DFT-r2SCAN gives a (101) slab of Co$_2$CuAl$_3$ intermetallic (P4/mmm) (8.1 Å film) a theoretical band gap of 0.0 eV.
DFT-r2SCAN predicts that a (100) slab of AuIn$_6$Bi$_2$ intermetallic (P2/m) (13.4 Å film) has a theoretical band gap of 0.0 eV.
DFT-HSE06 predicts that a film with its surfaces parallel to the (001) planes of zirconium tantalum silicide ZrTaSi (about 7 Å thick (on the ordered crystal's own axes), with Nb for the outermost Zr) has a theoretical band gap of 0.0 eV.
HSE12s+SOC predicts that the (11-20) surface of InAl4N2P3 (R3m) (3.6 Å film) has a theoretical band gap of 2.7 eV.
DFT-PBEsol predicts that Mg$_2$MnPd$_3$ intermetallic (P$\bar{3}$m1) (remark: not the ground state) has a theoretical band gap of 0.0 eV.
r²SCAN+rVV10 gives a (110) slab of Sr$_4$Mg$_3$Zn$_2$ intermetallic (C2/m) (12.8 Å film) a theoretical band gap of 0.0 eV.
DFT (LDA) predicts that Cu4ZnCdO8 (F-43m) has a theoretical band gap of 0.0 eV.
HISS gives Cd$_3$BeSeTe$_3$ (Cm) a theoretical band gap of 2.0 eV.
HSE12s gives the (0001) surface of RhZn2Ga (P63/mmc) (15.8 Å film) a theoretical band gap of 0.0 eV.
DFT-PBEsol predicts that a film with its surfaces parallel to the (11$\bar{2}$0) planes of barium strontium platinum silicide BaSrPtSi (about 11 Å thick (on the ordered crystal's own axes), with Ca for the outermost Ba) has a theoretical band gap of 0.0 eV.
DFT-PBEsol predicts that the (100) surface of Ga3Al2N2P3 (I-4m2) (7.2 Å film) (remark: doubtful: the cells may differ in a second way, such as a distortion that only some of them made, so their differences needn't come from the stated change) has a theoretical band gap of 0.4 eV.
DFT-r2SCAN predicts that V$_2$Pd$_3$ intermetallic (I4/mmm) has a theoretical band gap of 0.0 eV.
DFT-PBEsol gives UOSe (uranium oxyselenide) (P4/nmm) (remark: doubtful) a theoretical band gap of 0.0 eV.
DFT-r2SCAN predicts that a (100) slab of Pd$_2$Al intermetallic (Pnma) (5.4 Å film) has a theoretical band gap of 0.0 eV.
DFT-r2SCAN gives the yttrium indium gallium nitride YInGaN$_3$ (P2$_1$) a theoretical band gap of 2.1 eV.
DFT-PBEsol predicts that a 2D sheet of GeSbSe (C2/m) (1 layer) has a theoretical band gap of 0.3 eV.
vdW-DF3-opt2 predicts that a (110) slab of AuSnBi intermetallic (F$\bar{4}$3m) (12.1 Å film) has a theoretical band gap of 0.0 eV.
WC gives the (100) surface of Rb2AgAuH6 (I4/mmm) (11.7 Å film) a theoretical band gap of 2.5 eV.
PBEsol+DMFT gives IrNi6Cu (Fmmm) a theoretical band gap of 0.0 eV.
DFT-PBEsol predicts that a (10$\bar{1}$0) slab of Nb$_2$Ru intermetallic (P$\bar{3}$m1) (11.7 Å film) has a theoretical band gap of 0.0 eV.
DFT (LDA) predicts that the zirconium cobalt nickel germanide Zr$_2$CoNiGe$_2$ (Pmc2$_1$) has a theoretical band gap of 0.0 eV.
LAK gives GeTaO$_3$ (C2) a theoretical band gap of 0.0 eV.
DFT-HSE06 gives a (10$\bar{1}$0) slab of ScAuIn intermetallic (P6$_3$/mmc) (4.1 Å film) a theoretical band gap of 0.0 eV.
AM05 predicts that TiGeN2O (Cc) has a theoretical band gap of 2.6 eV.